We ran GGA-PBE on a neutral Cd vacancy (V_Cd) (site 1 of 4) in trigonal Cd2HgS3 (P3m1) (36-atom cell, from the pure elements) (remark: doubtful: it includes the strain energy of another functional's geometry) and found that its ΔEf is 3.35 eV.

When a neutral S vacancy (V_S) in hexagonal tungsten disulphide (P63/mmc) (24-atom cell, S-rich) is calculated with PET-OMAD-S+D3(BJ) (machine-learned potential), the ΔEf is 3.71 eV.